{"compound": "Fe2TiO5", "space_group": "P-1", "system": "element: Fe", "method": "PBEsol+U+V (U and V by linear response)", "largest moment of an atom by PBEsol+U+V [μB]": 3.96}
{"compound": "Ca2CdAs2", "space_group": "Cmc21", "method": "DFT-PBE", "formation energy [eV per atom]": -0.94}
{"compound": "LaPtH5", "space_group": "Pmc21", "method": "DFT-r2SCAN", "density [g/cm³]": 7.68, "cohesive energy [eV/atom]": 3.56}
{"compound": "Ce3AcTe2F8", "space_group": "P3m1", "method": "r2SCAN+U", "remark": "the magnetic order is undecided", "largest atomic moment [μB]": 0.95, "magnetisation [T]": 0.14, "lead of parallel spins over the best other order [meV per magnetic atom]": 0.0}
{"compound": "ordered Ga0.5Al0.5P", "space_group": "R3m", "method": "DFT-r2SCAN", "density [g/cm³]": 3.23, "energy above competing phases [meV/atom]": 3}
{"compound": "RbMnF4", "space_group": "Pbam", "method": "r2SCAN+U", "density [g/cm³]": 3.86, "energy above competing phases [meV/atom]": 12}
{"compound": "MnFe2O4", "space_group": "Cmcm", "method": "r2SCAN+U+rVV10", "largest atomic moment [μB]": 4.12, "magnetisation [T]": 0.00, "lead of parallel spins over the best other order [meV per magnetic atom]": -145, "observed": "MnFe2O4 (Fd-3m): saturation magnetisation 0.515 T (298 K); MnFe2O4 (spinel, Fd-3m): ordered moment 4.6 μB (for Mn, 4.2 K, tetrahedral A site, neutron diffraction)"}
{"compound": "MnFeF4", "space_group": "I41md", "method": "r2SCAN+rVV10", "largest altermagnetic splitting [eV]": 0.04, "mean altermagnetic splitting [eV]": 0.016, "lead of the best altermagnetic order over the best other [meV per magnetic atom]": 18.2}
{"compound": "Sr2PaP2", "space_group": "R-3m", "method": "DFT-PBE", "density [g/cm³]": 4.98, "energy above competing phases [meV/atom]": 78, "cohesive energy [eV/atom]": 4.43, "states at Fermi level [per eV per atom]": 1.23}
{"compound": "KMnO2", "space_group": "Cmc21", "method": "r2SCAN+U+rVV10", "largest atomic moment [μB]": 3.33, "magnetisation [T]": 0.00, "lead of parallel spins over the best other order [meV per magnetic atom]": -42.4}
{"compound": "Zr2Pd3AgIn2", "space_group": "R3m", "method": "DFT-r2SCAN", "shear modulus [GPa]": 30, "Young's modulus [GPa]": 84}
{"compound": "Y2Co17", "space_group": "R-3m", "method": "DFT-r2SCAN", "density [g/cm³]": 8.21, "energy above competing phases [meV/atom]": -5, "cohesive energy [eV/atom]": 4.73, "states at Fermi level [per eV per atom]": 0.89, "observed": "Y2Co17 (Th2Ni17 type, P63/mmc): density 8.003 g/cm³ (X-ray density)"}
{"compound": "Sc2(SO3)(SO4)2", "space_group": "P-1", "method": "DFT-r2SCAN", "net magnetic moment [μB per atom]": 0.00}
{"compound": "Cs2K2NiO4", "space_group": "Pmmn", "method": "DFT-r2SCAN", "computed band gap [eV]": 0.18}
{"compound": "K3SiTe3", "space_group": "C2/m", "method": "DFT-r2SCAN", "net magnetic moment [μB per atom]": 0.00}
{"compound": "Ba2SrTeO6", "space_group": "C2/m", "method": "DFT-r2SCAN", "density [g/cm³]": 6.12, "cohesive energy [eV/atom]": 5.08}
{"compound": "Cs2LaIO6", "space_group": "P63mc", "method": "r2SCAN+rVV10", "density [g/cm³]": 5.64, "energy above competing phases [meV/atom]": 35, "cohesive energy [eV/atom]": 4.27}
{"compound": "CrWO4F2", "space_group": "P1", "method": "r2SCAN+U", "density [g/cm³]": 5.69, "states at Fermi level [per eV per atom]": 0.109}
{"compound": "KBeSb", "space_group": "P63/mmc", "method": "DFT-HSE06", "computed band gap [eV]": 1.40}
{"compound": "HgIBr", "space_group": "Pnma", "method": "rev-vdW-DF2", "density [g/cm³]": 6.29}
{"compound": "BaAgCuS2", "space_group": "I-4m2", "method": "DFT-r2SCAN", "formation energy [eV per atom]": -1.02}
{"compound": "LiSnF3", "space_group": "R3m", "method": "DD-r2SCANH with spin-orbit coupling", "computed band gap [eV]": 6.42}
{"compound": "RbBaTl4", "space_group": "P6/mmm", "method": "DFT-r2SCAN", "volume [Å³ per atom]": 37.7}
{"compound": "rhombohedral Cr2S3", "method": "DFT-r2SCAN", "volume [Å³ per atom]": 17.2}